{"compound": "Fe3Co3Si2", "space_group": "R3m", "system": "(11-20) facet", "method": "r2SCAN", "vacuum work function [eV]": 4.8}
{"compound": "Nb4CrSi3", "space_group": "I4/mcm", "system": "(411) surface, no spin", "method": "PBEsol", "vacuum work function [eV]": 4.2}
{"compound": "Ti4GaC2", "space_group": "Cmcm", "system": "(023) facet", "method": "r²SCAN+rVV10", "vacuum work function [eV]": 3.8}
{"compound": "GaHf3N2", "space_group": "P63/mmc", "system": "(10-10) facet", "method": "r2SCAN", "vacuum work function [eV]": 3.3}
{"compound": "Bi2In2Se5", "space_group": "P-3m1", "system": "(0001) facet", "method": "r²SCAN+rVV10", "vacuum work function [eV]": 4.8}
{"compound": "TaW3", "space_group": "Immm", "system": "(010) facet", "method": "r²SCAN+rVV10", "vacuum work function [eV]": 4.9}
{"compound": "Ta3B2", "space_group": "P4/mbm", "system": "(100) surface", "method": "r2SCAN", "vacuum work function [eV]": 4.2}
{"compound": "Ta2Te", "space_group": "P4/nmm", "system": "(001) facet", "method": "r²SCAN+rVV10", "vacuum work function [eV]": 3.8}